first activated complex formed when an aqueous HF$_2$⁻ ion breaks the scandium–oxygen bond of the Sc$_2$O$_3$ model compound ScCl$_2$(H$_2$O)-OSc(OH)$_2$(H$_2$O), 3 further explicit waters, etchant at 1 mol/L, a path on which the metal first binds the new group; at this point: Sc-F forms
functional: ωB97M-V/SMD//B3LYP-D4
Wiberg bond index of the Sc–O bond to the leaving group: 0.50
intrinsic atomic orbital (IAO) charge on the Sc center: 1.17 e
IAO charge on the leaving O: -0.84 e
Wiberg index of the developing Sc···F bond: 0.04

TS2 for cleavage of the Sc–O bond of the Sc$_2$O$_3$ model cluster Sc(OH)F(H$_2$O)-OSc(OH)$_2$(H$_2$O) by H$_3$PO$_4$ in water, 3 further explicit waters, etchant at 1 mol/L, a path on which the metal first binds the new group; at this point: Sc-O forms
functional: ωB97M-V/SMD//B3LYP-D4
Wiberg bond index of the Sc–O bond to the leaving group: 0.45
intrinsic atomic orbital (IAO) charge on the Sc center: 1.39 e
IAO charge on the leaving O: -0.81 e
Wiberg index of the developing Sc···O bond: 0.07